Calculated properties

compound & space group & theory & result & experiment \\
\hline
Ra3CdNb2O9 & P-3m1, #164 & r²SCAN shifted to the HSE06 gap & n(0) 2.12; electronic contribution to the dielectric constant 4.49; refractive index at a wavelength of 589 nm 2.17; long-wavelength refractive-index anisotropy 0.022; birefringence at 589 nm 0.024; Abbe number 29 & - \\
Tl4Ce3YS8 & R-3m, #166 & r²SCAN+rVV10 & μ_Ce 0.99 μ_B & - \\
LaYCo2Sn2C & Cm & DFT-r2SCAN & second-order elastic constant C44 37.2 GPa; second-order elastic constant C55 53.7 GPa; second-order elastic constant C66 38.1 GPa; second-order elastic constant C15 -3.7 GPa; second-order elastic constant C25 13.2 GPa; second-order elastic constant C35 6.2 GPa & - \\
zinc phosphorus trisulfide (Zn2P2S6) & P-1, #2 & r²SCAN+rVV10 & shear modulus G 15.1 GPa; Young's modulus 38.2 GPa; Poisson's ratio (μ) 0.26; density ρ 3.05 g/cm3; inverse volume compressibility 21.8 GPa; elastic anisotropy (universal index) 9.4 & Zn2P2S6 (monoclinic, C2/m): density 3.207 g/cm³ (calculated from lattice parameters, X-ray) \\
C7H7N3OS & P-1, #2 & r²SCAN+rVV10 & energy above the hull (EAH) 211 meV atom⁻¹; atomization energy per atom 4.89 eV atom⁻¹; density ρ 1.58 g/cm3 & - \\
C2H6CdCl2N10 & P21/c & r²SCAN+rVV10 & second-order elastic constant C11 28.7 GPa; second-order elastic constant C12 12.6 GPa; second-order elastic constant C13 16.6 GPa; second-order elastic constant C22 50.1 GPa; second-order elastic constant C23 23.5 GPa; second-order elastic constant C33 38.3 GPa & - \\
C11H10BF2IN2 & P-1, #2 & r²SCAN+rVV10 & formation energy from the elements -0.35 eV atom⁻¹ & - \\
Zr4CoGa12 & Im-3m & DFT-r2SCAN & DOS at E_F 0.38 per eV per atom & - \\
SmZn2Al2 & I4/mmm & DFT-r2SCAN & avg. Im ε_inter for λ from 800 to 2500 nm 29 & - \\
NbMoS3 & P21/m, #11 & DFT-r2SCAN & ε_1 at 633 nm 9.8; imaginary part of the dielectric function at 633 nm 11 & - \\
FrAu3Se2 & P-3m1, #164 & r²SCAN+rVV10 shifted to the HSE06 gap & photon energy at which the direct absorption coefficient reaches 1 μm⁻¹ 2.78 eV; computed offset of the absorption onset above the band gap 0.22 eV; photon energy at which the direct absorption coefficient reaches 10 μm⁻¹ 3.18 eV; linear absorption coefficient (direct transitions, 589 nm) 0.00 per μm; ideal solar cell efficiency for a 0.5 μm thick absorber with direct absorption only 6.6 % & - \\
Sc4PS4 & I4/m, #87 & DFT-r2SCAN & second-order elastic constant C11 164 GPa; second-order elastic constant C12 25.3 GPa; second-order elastic constant C13 37.4 GPa; second-order elastic constant C33 196 GPa; second-order elastic constant C44 45.6 GPa; second-order elastic constant C66 52.7 GPa & - \\
Pd2CuAg5 & Pbam & DFT-r2SCAN & lightness in the CIE L*a*b* color space 81; a* coordinate in CIELAB color space 3; CIE b* 9; C* 9 & - \\
NH4CuPO4·H2O & Pmn21, #31 & r²SCAN+rVV10 & total magnetic moment per atom 0.07 Bohr magnetons per atom & - \\
ZrTaC2 & P4/mmm, #123 & DFT-r2SCAN & ρλ figure of merit along the worst transport axis 10.6 ×10⁻¹⁶ Ω m² & - \\
RbH2PO4 & I-42d & r²SCAN shifted to the HSE06 gap & n_⊥c (λ = 589 nm) 1.55; refractive index along the c axis at 589 nm 1.50 & refractive index 1.5053 (single crystal, at 633 nm, in the basal plane), refractive index 1.4969 (at 347.2 nm, along c, 298 K) \\